First-principles data

* AlB2-type HfB2(10-11), thickness t = 6.4 Å: HSE03 electronic DOS in a window of about ±0.2 eV centered on the Fermi energy 0.238 states/eV per atom
* Ta3Ru4Al(11-20) (R-3m), thickness t = 10.9 Å: r2SCAN electronic DOS in a window of about ±0.2 eV centered on the Fermi energy 0.473 states/eV per atom
* ZrNb2C2 (Immm): r2SCAN+SOC electronic DOS in a window of about ±0.2 eV centered on the Fermi energy 0.298 states/eV per atom
* Ni4Au2Sn7, (001)-oriented film, ca. 8 Å thick, in the ordered crystal's own setting, outermost Sn sites occupied by In: HSE06 electronic DOS in a window of about ±0.2 eV centered on the Fermi energy 0.459 states/eV per atom
* Sc4Au2CuGa(11-20) (R-3m), thickness t = 9.4 Å: r2SCAN electronic DOS in a window of about ±0.2 eV centered on the Fermi energy 0.592 states/eV per atom
* Au2In (I4/mcm), (101) surface, 13.6 Å film: GAM (remark: doubtful) electronic DOS in a window of about ±0.2 eV centered on the Fermi energy 0.336 states/eV per atom
* FeTi2Si2 (P4/mbm): r2SCAN electronic DOS in a window of about ±0.2 eV centered on the Fermi energy 0.442 states/eV per atom, spin polarization around the Fermi energy -19.19 %, largest on-site spin moment 2.303 μB
* Pt5Pd3(110) (P4/mmm), thickness t = 3.9 Å: HSE06 (remark: doubtful) electronic DOS in a window of about ±0.2 eV centered on the Fermi energy 1.063 states/eV per atom
* CoCrP2 (P2_1/m): r2SCAN electronic DOS in a window of about ±0.2 eV centered on the Fermi energy 0.593 states/eV per atom
* CoPd2 (C2/m), (100) surface, 4.8 Å film: PBEsol electronic DOS in a window of about ±0.2 eV centered on the Fermi energy 1.054 states/eV per atom, spin polarization around the Fermi energy -61.47 %, largest on-site spin moment 2.083 μB
* Sc3PdO (I4/mcm): PBEsol electronic DOS in a window of about ±0.2 eV centered on the Fermi energy 0.904 states/eV per atom
* NiAu4Ag (P4/mmm): mBEEF electronic DOS in a window of about ±0.2 eV centered on the Fermi energy 0.480 states/eV per atom